Computed values

## adsorbed Ir cluster of 5 atoms on alpha-cristobalite SiO₂ (101) having 4.9 NH₂ sites per nm², lowest-lying isomer found, unreacted with the support
r²SCAN+rVV10 results
remark: this method missed its lab check; may include a change of the surface itself; rests on an intact structure that is metastable against reacting with the surface; the surface is metastable, as it has a lower form
binding energy per atom relative to isolated adatoms (positive = bound): 1.28 eV
ΔE for detaching one adatom to infinite separation on the surface: 1.94 eV
E_form per atom (vs. bulk metal): 3.26 eV
average binding energy per atom of the supported cluster, free-atom reference (positive = bound): 4.32 eV
energy to split into supported clusters of 3 and 2 atoms: 2.97 eV

## baddeleyite-type hafnium(IV) oxide, Pd(Hf) center, net spin moment: 0 μB for charge 0, 1 μB for charge -1
HSE06 hybrid DFT results
remark: such energies were too low in their lab check
vertical photoluminescence energy for electron capture at charge 0: 2.14 eV
vertical electron photoionization energy of the defect in charge state -1: 4.57 eV

## CH₃COOH + SiF₂(OH)(OSiH₃) → SiF₂(OH)(OC(O)(CH₃)) + SiH₃(OH) in water, in pure water, 1 M undissociated molecules, continuum solvation only
ωB97M-V/SMD//B3LYP-D4 results
remark: checked against only a few measurements
free-energy change ΔG from reactants to products at 25 °C: 34.5 kJ mol⁻¹
change in electronic energy on reaction: 35.3 kJ mol⁻¹

## formation of [Ga(C₃H₄N₂)(H₂O)₅]³⁺ from [Ga(H₂O)₆]³⁺ and C₃H₄N₂ in water with loss of H₂O, ligand, in any protonation state: pyrazole
ωB97M-V/SMD//B3LYP-D4 with 12 explicit outer waters results
remark: this method missed its lab check; the method's mean absolute error on like measurements is 1.8 log units
log stability constant (log₁₀ K) at 25 °C: 2.5
ΔrG⦵(25 °C): -14.4 kJ mol⁻¹

## gas-phase reaction MoCpH(CO)3 + NH3 → MoCp(NH2)(CO)3 + H2
CCSD(T)//PBE0-D3(BJ) results
remark: not checked against measurements; the barrier from the reactants' complex may be much higher
ΔH^‡ at 298 K for one step, referenced to isolated reactants: 274.1 kJ mol⁻¹

## reaction Ru(dmbd)(CO)3* → Ru(CH3C(CH)C(CH2)CH3)(CO)3* + H* on Ru(0001) precovered with 7.5 NH per nm², 1.59 nm² cell, dmbd: 2,3-dimethylbutadiene
harmonic transition-state theory on RPBE//rev-vdW-DF2 results
remark: may be too fast, as any rise to the separated fragments isn't counted
log₁₀ of the reaction probability per gas-surface collision at 300 °C, without blocking by the layer: -19.3

## cubic CaLi₂ (Fd3̄m, #227), relaxed using the r2SCAN functional
LAK + Boltzmann transport with a constant mean free path results
remark: not checked against measurements
transverse orbital magnetoresistance Δρ/ρ at Bλ = 100 T nm (averaged over three axes): 4.0 %
transverse orbital magnetoresistance Δρ/ρ at Bλ = 1000 T nm (averaged over three axes): 71 %
orbital Δρ/ρ (B ∥ I, three-axis average, Bℓ = 100 T nm): 2.4 %
orbital Δρ/ρ (B ∥ I, three-axis average, Bℓ = 1000 T nm): 36 %

## Au (Fm-3m), in shear on (001) along [100], other stresses relaxed
RPBE results
remark: not checked against measurements; so low a stress is rough, and there may be a later peak
critical engineering shear strain at the stress peak: 6.1 %

## wurtzite GaN doped with 33.3% Sc on the cation sites, (0001) thin film under +2% biaxial strain, one quasirandom Ga₃₂Sc₁₆N₄₈ supercell
r2SCAN meta-GGA results
remark: not checked against measurements
piezoelectric coupling coefficient kt^2: 17.9 %

## amorphous Si3N4 with 4.3 NH2 and 4.3 NH per nm², etch step (*N)SiF3 + HF(g) + NH3(g) → *NH + NH3(g) + SiF4(g) (HF breaking the last Si-N back bond, with NH3 as the proton's relay; once the site has reacted with 2 HF; the site also has a dative bond to *NH2), at the Si that starts bonded to F at 1.61, F at 1.61, F at 1.63, N at 1.73 and N at 2.15 Å, whose 1.73 Å bond breaks, 1.16 nm² cell
HSE06-D3(BJ)//r²SCAN+rVV10 results
remark: r2SCAN+rVV10 missed its lab check on barriers; a higher saddle may lie on the way; its edge-sharing tetrahedra may be unusually reactive; one patch of a glass that a learned potential made; one site of one small amorphous model; the by-product is still bonded; the surface is metastable, as it has a lower form
Ea,rev (from adsorbed products): 1.15 eV

## wurtzite aluminium nitride (P6₃mc, #186), Hᵢ-Va(Al) complex, charge +1, spin 3/2, about Cs symmetry, nucleus: Al with 4 N at 1.87 to 1.88 Å, 1.88 Å from the atom with the most spin, mean of 2 alike, the lower in isotropic coupling's size of 2 such
PBEsol on HSE06 geometries results
remark: a state with opposed spins is lower; the ground state is unsure
spin density integrated over the atom's Voronoi cell: 0.002 electrons

## non-crystalline Ga₂O₃, O atom (bonded to 3 Ga; 2.74 Å from the defect) at interstitial H (charge +1; as a hydroxyl; nearest metals Ga at 2.4 Å, Ga at 2.5 Å, Ga at 3.0 Å, Ga at 3.3 Å and Ga at 3.4 Å)
r2SCAN meta-GGA results
remark: not checked against measurements; a learned potential made the glass; without the cell's charged background, about 0.2 eV higher per unit of positive charge; with the core hole its sign may differ
initial-state O 1s binding energy relative to the average for oxygen in the defect-free film: 0.28 eV
initial-state oxygen 1s core-electron binding energy minus that of the same atom without the defect: 0.02 eV

## H:InP(001)-2×2, reaction H* → H(g) (desorption of a radical) at a surface P atom, one hydrogen atom per dimer, 1.39 nm² surface cell
r²SCAN+rVV10 results
length of the P-H bond before it breaks: 1.42 Å

## gaseous In(CF3)3, name: tris(trifluoromethyl)indium
binary-encounter-Bethe (BEB) theory on Hartree-Fock orbitals with an ωB97M-V threshold results
remark: not checked against measurements
total electron ionization (EI) cross-section maximum: 15.6 Å²
electron energy at the ionization cross section maximum: 124 eV

## AlMe2Cl adsorbed on bare zinc-blende ZnS(110), 0.82 intact molecules per nm²
RPBE-D3//r²SCAN+rVV10 results
remark: the same calculation in r2SCAN+rVV10 missed its lab check; counts from the monomer, though the vapour can be largely dimers
ΔE_ads (negative means binding): -1.41 eV

## CHCHCHCCHO adsorbed on Cu(111)
RPBE//rev-vdW-DF2 results
remark: the same calculation in rev-vdW-DF2 missed its lab check
formation energy taking CH₄(g), H₂O(g) and H₂(g) as reference states: 9.21 eV

## dissociative (e,2e) reaction of gas-phase ScO(OH) leading to neutral Sc(OH) and the O⁺ ion
PBE0-D3(BJ)//ωB97X-D3(BJ) results
remark: not checked against measurements
thermochemical onset at 0 K: 20.44 eV

## polar orthorhombic Hf₀.₅Zr₀.₅O₂ (space group Pca2_1) with 6.25% of the cations replaced by Al and 6.25% by Ta, 0 GPa, one Hf₁₄Zr₁₄Al₂Ta₂O₆₄ quasirandom supercell, spatially uniform +P to −P switching, cross-plane oxygen motion through Pbcm
DFT-LDA results
remark: not checked against measurements
transition-state energy for polarization switching, relative to the initial polar state: 139.2 meV per formula unit
relative energy of the reversed state (initial state = 0, dopants not redistributed): 3.3 meV per formula unit
½ΔP on switching, c-axis component: 72.3 μC/cm2

## C adatoms on the Si-terminated (011) surface of IrSi (axes b < a < c), slab cell with a surface area of 1.57 nm²
optB88-vdW//rev-vdW-DF2 results
remark: not checked against measurements
integral formation energy per adsorbate at 0.6 nm⁻², CH₄(g)/H₂(g) references: 2.97 eV
integral formation energy per adsorbate at 2.5 nm⁻², CH₄(g)/H₂(g) references: 2.86 eV

## O interstitial near the SiO₂/Si₃N₄ interface, within amorphous SiO₂, 1.9 Å off interface 1, attached to 2 Si in charge state q = +2, to 2 Si in charge state q = -2
HSE06 hybrid DFT results
remark: one site in one model; this method missed its lab check
isotropic O-17 hyperfine coupling constant of the atom with the largest spin density, charge state -1: -46.3 MHz

## aqueous conversion of [Ta(C2H4O2)(OH)3(H2O)] (distorted octahedral, singlet, ligand bound by 2 alcohol O) to [Ta(C2H5O2)(OH)4] (octahedral, singlet, ligand bound by 1 alcohol O and 1 alcohol OH, protonated at coordinated alcohol O), balanced by liquid water; ligand, in any protonation state: ethylene glycol
LC-ωPBE-D3(BJ)/SMD//B3LYP-D4 with no outer waters results
remark: not checked against measurements
ΔG° at 25 °C: 6.4 kJ mol⁻¹

## Σ39 (752)[-111] symmetric tilt grain boundary in bcc Mo
DFT (PBEsol) results
remark: not checked against measurements
W_sep: 4.62 J m⁻²

## gaseous WOCl4(SMe2), name: tetrachloro(dimethyl sulfide)oxotungsten
ωB97X-D3(BJ) results
R_W–O: 1.669 Å
smallest tungsten–chlorine internuclear separation (central atom to ligand): 2.292 Å
longest W(center)–Cl(ligand) distance: 2.311 Å
R_W–S: 2.806 Å
smallest angle between two W–Cl bonds at the same W atom: 89 deg
largest ∠Cl–W–Cl: 162 deg

## bixbyite In2O3 (Ia-3), vacancy of In, charge -2, spin 1/2, on the In site with 6 O at a mean 2.19 Å, about C1 symmetry, nucleus: O with 3 In at 2.09 to 2.15 Å, 3.04 Å from the atom with the most spin
DD-PBE0 on HSE06 geometries results
remark: this charge is never the stable one
isotropic hyperfine parameter a for ¹⁷O: -10.0 MHz
anisotropic part b of the ¹⁷O hyperfine interaction (A∥ = a_iso + 2b): -7.86 MHz
electric quadrupole interaction constant eQV_zz/h of O-17: 2.87 MHz
spin density integrated over the atom's Voronoi cell: 0.045 electrons

## Ca4Pd4Si3 (C2/c), r2SCAN structure, axes b < c < a
HSE06 + Boltzmann transport with a constant relaxation time results
remark: the same calculation in r2SCAN missed its lab check on Hall coefficients for a constant mean free path
orientation-averaged normal Hall coefficient at 295 K (low field, negative for n-type conduction): 4.14 ×10⁻¹⁰ m³/C

## amorphous In-Zn-O with In:Zn = 1:2, O atom (bonded to 2 In and 2 Zn; to 3 In and 2 Zn without the defect; 3.41 Å from the defect) at an O vacancy (charge +2; the missing O was bonded to 4 In; nearest metals In at 2.4 Å, In at 2.4 Å, In at 2.5 Å, In at 2.7 Å and Zn at 3.0 Å)
r2SCAN meta-GGA results
remark: such values missed their lab check; a learned potential made the glass; the structure isn't a minimum in HSE06
NQCC C_Q for ¹⁷O: -1.56 MHz
asymmetry parameter η of the electric field gradient tensor: 0.60

## clean Si(001)-2×1, band of the scissor of GeH2 bonded to Ge and Si (mixed with the scissor of GeH2 bonded to Ge; one mode per cell) at the reacting site after the step Ge2H6(g) → Ge2H5* + H* (at neighbouring atoms of two dimers in one row (bare Si and bare Si)), 2.4 nm² cell
DFT (PBEsol) results
remark: not checked against measurements; the product may have lower forms
IR intensity per cell with the field normal to the surface: 31 km/mol

## Si3N4 on the polar faces of Al0.25Ga0.75N, N atom (bonded to 3 Si at 1.73 to 1.79 Å; 5.7 Å into the amorphous Si3N4 from the interface at the metal face (0001) of Al0.25Ga0.75N) in a stack
PBEsol ΔSCF on HSE06 geometries results
remark: atoms' shifts narrowly missed their lab check; one small model of the interface; includes this model's interface dipole
core-level shift (CLS) of N 1s from its mean binding energy at interior sites of the Al₀.₂₅Ga₀.₇₅N: 0.35 eV
initial-state component of the nitrogen 1s chemical shift from the mean peak position inside the Al₀.₂₅Ga₀.₇₅N: -0.20 eV
screening contribution to the N 1s binding energy shift relative to the average in the Al₀.₂₅Ga₀.₇₅N interior: 0.55 eV

## clean Si(001)-2×1 at an in-plane strain of −3.0%, neutral Sn atom on Si's site, in-plane supercell area 2.22 nm²
rev-vdW-DF2//r²SCAN+rVV10 results
remark: r2SCAN+rVV10 missed its lab check
segregation energy from the ninth to the top atomic layer, negative if favourable: -1.25 eV
segregation energy from the ninth to the second atomic layer, negative if favourable: -0.40 eV
E(layer 3, between dimer rows) − E(layer 9): -0.32 eV
E_seg(9→3), site below a dimer row, negative = favourable: -0.26 eV
ΔE(9→4) between dimer rows, negative when favorable: -0.24 eV
ΔE_seg (L9 → L4, sub-dimer-row site), <0 favourable: 0.06 eV

## Au_3 on TiN(111) whose next N layer is fully replaced by NH, lowest-lying isomer found, unreacted with the support
r²SCAN+rVV10 results
remark: this method missed its lab check; an idealized termination
binding energy per atom relative to isolated adatoms (positive = bound): 0.59 eV
ΔE for detaching one adatom to infinite separation on the surface: 1.12 eV
E_form per atom (vs. bulk metal): 1.52 eV
average binding energy per atom of the supported cluster, free-atom reference (positive = bound): 2.30 eV

## gaseous CoCp2, name: bis(cyclopentadienyl)cobalt
ωB97M-V//ωB97X-D3(BJ) results
remark: a ground state's spin is unsure
ΔEel(doublet → quartet): 0.12 eV

## a-InGaZnO (In:Ga:Zn = 5:1:6), In atom (neighbours O at 2.10, 2.12, 2.13, 2.19 and 2.21 Å; nearest metal Zn at 2.97 Å; 4.06 Å from the defect) at an O vacancy (charge +1; the missing O was bonded to 1 In, 1 Ga and 2 Zn; nearest metals Ga at 1.9 Å, In at 2.0 Å, Zn at 2.0 Å, Zn at 2.8 Å and Zn at 2.9 Å)
LAK on r²SCAN geometries results
remark: not checked against measurements; a learned potential made the glass; it may ionize in a larger cell; the isotropic part lacks core polarization; this form is never the stable one in HSE06
isotropic part of the ¹¹⁵In hyperfine tensor: 77.0 MHz
smallest-magnitude principal value of the ¹¹⁵In hyperfine tensor: 75.0 MHz
second-strongest principal hyperfine coupling to the indium-115 nucleus: 75.0 MHz
principal ¹¹⁵In hyperfine coupling constant of greatest magnitude: 80.0 MHz